Calculated properties

otherwise clean Si0.5Ge0.5(001)-2×1, strained to the lattice of Si (−2.0%), reaction H* + H* → H2(g) (recombinative desorption) at the two atoms of one dimer (Si-H and Si-H), 2.36 nm² cell by r2SCAN+rVV10 (remark: one random arrangement of the alloy) => transition-state interatomic distance of the H–H bond made in the reaction 1.00 Å, transition-state interatomic distance of the Si–H bond broken in the reaction, smaller of two values 1.66 Å, TS bond length of the longer of the two Si–H bonds that are cleaved 2.02 Å, lower bound on the imaginary vibrational wavenumber of the transition state 942 cm⁻¹
otherwise hydrogen-terminated Si(001) 2x1 surface, reaction AsH2* + H* → AsH* + H2(g) (elimination from an adsorbed fragment; the group's H leaves with the other site's H) at neighbouring atoms of two dimers in one row (Si-AsH2 and Si-H), 2.36 nm² cell by r2SCAN+rVV10 (remark: its electronic state is in doubt; the saddle may be that of another motion) => transition-state interatomic distance of the H–H bond made in the reaction 0.76 Å, transition-state interatomic distance of the As–H bond broken in the reaction 2.69 Å, transition-state interatomic distance of the Si–H bond broken in the reaction 2.67 Å, lower bound on the imaginary vibrational wavenumber of the transition state 96 cm⁻¹